Calculations on marcasite-type FeSe$_2$ in Pnnm, #58 (at p = 8 GPa) with PBEsol yield a computed E$_g$^dir of 0.990 eV.